Calculated properties

Crystal  Symmetry  Functional  Result
Ba₂HfO₆Ti  No. 99  DFT (r2SCAN)  elastic constant C11 320 GPa; elastic constant C12 94.4 GPa; elastic constant C13 87.0 GPa; elastic constant C33 230 GPa; elastic constant C44 103 GPa; elastic constant C66 102 GPa
KNiCl3  P63cm  r2SCAN+U and HSE06  elastic constant C11 34.7 GPa; elastic constant C12 13.2 GPa; elastic constant C13 10.5 GPa; elastic constant C33 53.8 GPa; elastic constant C44 5.4 GPa
PZT 80/20  No. 8  DFT (r2SCAN)  elastic constant C11 170 GPa; elastic constant C12 71.4 GPa; elastic constant C13 100 GPa; elastic constant C22 232 GPa; elastic constant C23 98.8 GPa; elastic constant C33 203 GPa
Mg2FeSbO6  R3  r2SCAN+U and HSE06  elastic constant C11 320 GPa; elastic constant C12 126 GPa; elastic constant C13 107 GPa; elastic constant C33 296 GPa; elastic constant C44 94.6 GPa; elastic constant C14 8.7 GPa
B₂KO₆Sb  No. 9  DFT (r2SCAN)  elastic constant C44 61.9 GPa; elastic constant C55 87.3 GPa; elastic constant C66 38.5 GPa; elastic constant C15 27.1 GPa; elastic constant C25 23.8 GPa; elastic constant C35 1.6 GPa
GdGeKS₄  No. 4  r2SCAN+rVV10 and HSE06  elastic constant C44 10.0 GPa; elastic constant C55 15.1 GPa; elastic constant C66 17.5 GPa; elastic constant C15 -9.6 GPa; elastic constant C25 0.2 GPa; elastic constant C35 0.6 GPa
CNaNpO₅  No. 31  r2SCAN and HSE06  elastic constant C44 12.7 GPa; elastic constant C55 5.8 GPa; elastic constant C66 43.3 GPa
MgSe  R3m  r2SCAN+rVV10 and r2SCAN  elastic constant C11 75.9 GPa; elastic constant C12 42.5 GPa; elastic constant C13 35.4 GPa; elastic constant C33 80.1 GPa; elastic constant C44 15.1 GPa; elastic constant C14 2.6 GPa
lithium thioantimonite  No. 33  DFT (r2SCAN)  elastic constant C44 15.6 GPa; elastic constant C55 19.7 GPa; elastic constant C66 13.7 GPa
gittinsite (CaO₇Si₂Zr)  -  DFT (r2SCAN)  elastic constant C46 23.6 GPa
CuGaS₄Sn  No. 82  DFT (r2SCAN)  elastic constant C16 1.0 GPa
AgGaSTe  No. 9  r2SCAN+rVV10 and r2SCAN  elastic constant C44 27.3 GPa; elastic constant C55 24.6 GPa; elastic constant C66 13.6 GPa; elastic constant C15 -5.8 GPa; elastic constant C25 4.0 GPa; elastic constant C35 -2.2 GPa
Mg₂O₆SbSc  No. 146  DFT (r2SCAN)  elastic constant C15 -6.2 GPa
BiRhS  No. 198  DFT (r2SCAN)  elastic constant C11 232 GPa; elastic constant C12 63.3 GPa; elastic constant C44 57.7 GPa
GaIrS₂Sn  No. 8  DFT (r2SCAN)  elastic constant C46 -14.7 GPa
BaCaO₆SeSr  No. 216  DFT (r2SCAN)  elastic constant C11 247 GPa; elastic constant C12 67.3 GPa; elastic constant C44 60.2 GPa
KCoAu3(CN)6  P312  r2SCAN and HSE06  elastic constant C11 33.4 GPa; elastic constant C12 19.9 GPa; elastic constant C13 51.9 GPa; elastic constant C33 149 GPa; elastic constant C44 25.5 GPa; elastic constant C15 -9.6 GPa
IrPSe  No. 29  DFT (r2SCAN)  elastic constant C44 98.7 GPa; elastic constant C55 103 GPa; elastic constant C66 101 GPa
ABW-type AlCsO₄Si  -  DFT (r2SCAN)  elastic constant C11 50.8 GPa; elastic constant C12 44.6 GPa; elastic constant C13 39.5 GPa; elastic constant C22 101 GPa; elastic constant C23 23.4 GPa; elastic constant C33 129 GPa
bismuth telluroiodide  No. 156  r2SCAN+rVV10 and r2SCAN  elastic constant C11 50.1 GPa; elastic constant C12 14.6 GPa; elastic constant C13 10.9 GPa; elastic constant C33 25.2 GPa; elastic constant C44 9.3 GPa; elastic constant C14 -5.0 GPa
Li2SnTeO6  Pnn2  DFT (r2SCAN)  elastic constant C44 70.8 GPa; elastic constant C55 79.3 GPa; elastic constant C66 44.3 GPa
FeHfRuSi  No. 216  DFT (r2SCAN)  elastic constant C11 423 GPa; elastic constant C12 142 GPa; elastic constant C44 109 GPa
Al₁₀O₁₉Si₂  No. 6  DFT (r2SCAN)  elastic constant C46 1.2 GPa
SiTe₄Zr  No. 36  r2SCAN+rVV10 and r2SCAN  elastic constant C44 21.1 GPa; elastic constant C55 23.3 GPa; elastic constant C66 14.6 GPa